| formula | case | method | result |
|---|---|---|---|
| gaseous ReS2 | name: rhenium disulfide | ωB97M-V//ωB97X-D3(BJ) | rhenium 6s content of the orbital containing the added electron in the relaxed negative ion 45 %; rhenium 5d content of the orbital containing the added electron in the relaxed negative ion 45 %; sulfur 3p content of the orbital containing the added electron in the relaxed negative ion 8 %; RMS orbital radius of the additional electron in the relaxed negative ion 1.7 Å |
| gaseous ReF | name: rhenium monofluoride | ωB97M-V//ωB97X-D3(BJ) | rhenium 6s content of the orbital containing the added electron in the relaxed negative ion 83 %; rhenium 5d content of the orbital containing the added electron in the relaxed negative ion 12 %; contribution from outside the free atoms' occupied shells to the extra electron's orbital in the optimised anion 5 %; RMS orbital radius of the additional electron in the relaxed negative ion 2.1 Å |